LiYSe2 in P3m1 was studied in a learned potential, harmonic, on a structure that the potential relaxed and DFT didn't, where its frequency of the softest zone-centre optic mode with a machine-learning interatomic potential (negative when imaginary) equals -11 cm⁻¹, its highest Γ-point phonon frequency without LO-TO splitting (machine-learning potential) equals 470 cm⁻¹, its lowest cell-doubling zone-boundary phonon frequency (MLIP, imaginary modes shown as negative) equals -11 cm⁻¹, its MLIP minimum phonon frequency ω_min (negative if imaginary, otherwise 0) equals -11 cm⁻¹ and its maximum phonon frequency (machine-learning potential) equals 470 cm⁻¹.

Within an independent-particle absorption spectrum (r2SCAN+rVV10, shifted to HSE06's gap), K2SrP6 in P6/mmm is found to have a birefringence Δn at 589 nm of 0.994, an index of refraction n for 589 nm light of 2.95 and a computed absorption onset offset E_onset − E_g of 1.16 eV.

Within r2SCAN+rVV10, rock-salt NdSe in Fm-3m (remark: 4f moments left out) is found to have a net magnetization of 0.00 Bohr magnetons per atom.

Within r2SCAN+rVV10, ordered K0.5Li0.5NbO3 in No. 99 is found to have a formation enthalpy of -2.78 eV/atom.

Within rev-vdW-DF2, CuAlGeS4 in I-4 is found to have a formation enthalpy of -0.66 eV/atom.

Within r2SCAN+U, CuCrO2 in No. 62 is found to have a theoretical density of 5.93 g/cm^3 and an E_compound − E_competing phases of 176 meV atom⁻¹.

AgInSiTe4 in No. 82 was studied in r2SCAN, where its r2SCAN-calculated ε_inf equals 9.61.

Cs2GeCl4 in Pnma was studied in r2SCAN, where its r2SCAN-calculated ε_inf equals 3.09.

Within r2SCAN, BaNiRuP2 in No. 119 is found to have a volume of 19.1 A^3/atom.

cubic antiperovskite Mg3SbN was studied in r2SCAN+rVV10, where its volume equals 16.3 A^3/atom.

Within r2SCAN, CuReN2 in No. 194 is found to have a volume of 10.7 A^3/atom.

ordered K0.5Na0.5NbO3 in No. 146 was studied in DD-r2SCANH with spin-orbit coupling, where its computed bandgap energy equals 4.42 eV.